Computed values

With GGA-PBEsol, we obtain for a two-dimensional (2D) nanosheet of Hf2Se3Te (+1.6% in-plane biaxial strain) an ionization energy of 4.97 eV.